DFT results

When the point defect Zn_Si in α-quartz O2Si [P3221] (charge -2, atom: Si with 4 O at 1.56 to 1.65 Å, 3.1 Å from the defect) is calculated with DFT-r2SCAN, the ground-state q_Bader(Si) is 3.23 e and the Δq_Bader(Si) relative to the pristine bulk is -0.03 e.
We ran LAK on r2SCAN geometries on an O atom (bonded to 2 In and 2 Zn; 3.41 Å from the defect) at an O vacancy (charge +2; the missing O was bonded to 2 In, 1 Ga and 1 Zn; nearest metals Zn at 1.9 Å, Ga at 2.0 Å, In at 2.3 Å, In at 3.1 Å and In at 3.6 Å) in low-density amorphous InGaZnO4 (5.24 g/cm³) (remark: such values missed their lab check; a learned potential made the glass; includes a lasting rearrangement of the glass) and found that its ¹⁷O NMR quadrupolar coupling parameter C_Q is -1.57 MHz.
We ran DFT-r2SCAN on the point defect In_i in polar orthorhombic HfO2 [Pca21] (at the global minimum of its migration energy profile) (remark: a rival form or path lies close; not checked against measurements) and found that its lowest principal elastic dipole moment at charge +1 and EF = Ev (positive sign: defect expands the lattice) is 19.5 eV, its intermediate principal component of the defect elastic dipole in charge state +1, Fermi energy at the valence-band maximum, positive for a defect that expands the host is 29.8 eV and its P_max(q = +1, EF = E_VBM), largest eigenvalue of the elastic dipole tensor (positive = expansion) is 34.5 eV.
When a C atom (bonded to 2 C and S, and to Mo of the surface) of intact adsorbed PhSH on bare Mo(110) (coverage 0.89 per nm²) is calculated with r2SCAN ΔSCF on r2SCAN+rVV10 geometries (remark: its lab check passed, but had no case like this; at best metastable, as a reacted form is lower), the C 1s core-electron binding energy (CEBE) from EF on a scale anchored to one measured line is 284.74 eV.
We ran RPBE//rev-vdW-DF2 on H2_ads → 2 H_ads on Ru(10-15) (C2H5 precoverage = 5.9 nm⁻²) (A = 1.35 nm²) (remark: the layer rearranges into a lower form than its reference; the barrier may be too high, as the path starts above the reactants' lowest state; counts from the reactant's rearranged layer; the top may be too high, as its layer is in a higher form than the reactant's; the search may have missed a lower arrangement of the layer) and found that its activation energy of the reverse reaction from the separately adsorbed products is 1.68 eV.
We ran RPBE//r2SCAN+rVV10 on the etch step (*Si)2(*SiH)SiF + HF(g) → (*Si)(*SiH)SiF2 + *SiH (HF breaking the Si-Si back bond; doped with As; As in place of a subsurface Si, two bonds from the site) on silicon (100) surface in the 2×1 reconstruction with one hydrogen atom at each end of every dimer (in-plane cell area of 1.18 nm²) (remark: not checked against measurements; a state is metallic, and so sensitive to the k-mesh) and found that its adsorption energy E_ads before reaction (negative = exothermic) is -0.07 eV and its reaction energy at the most favourable site found (product relative to separated reactants) is -0.30 eV.
When gaseous InCl(NEtMe) (name: chloro(ethylmethylamido)indium) is calculated with PBE0-D3(BJ)//ωB97X-D3(BJ) (remark: not checked against measurements; the ion is at best metastable), the adiabatic ionization potential with rearrangement of the cation is 7.06 eV.
When Sn on Ga's site with added H near the interface of amorphous SiO2 on amorphous InGaZnO4 (model 2) (2.5 Å from interface 1 on the amorphous InGaZnO4 side) is calculated with HISS (remark: one site in one model; includes a wider rearrangement of the stack; not checked against measurements), the binding energy of H relative to a free H atom (positive if bound), Fermi level at the VBM of amorphous InGaZnO4 is 5.44 eV, the energy required to remove the H atom to a free atom, with the Fermi level at midgap of amorphous InGaZnO4 is 3.66 eV and the binding energy of H relative to a free H atom (positive if bound), Fermi level at the CBM of amorphous InGaZnO4 is 1.88 eV.